Within DFT-PBE, trigonal Al1 Ga1 In2 Sb4 (P3m1) (biaxially strained by -1.2% in the (11-20) plane) is found to have an atomic volume of 32.7 Å³/atom.